Simulation summary

Formula, System, Functional, Remark, Energy relative to 0.5 perovskite BaTiO3 + 0.5 perovskite BaZrO3 [meV per formula unit]
8-formula-unit BaTiO3 perovskite supercell with 4 Zr substituted for Ti, disorder modeled by one quasirandom supercell at zero stress, LDA, not checked against measurements, 51.1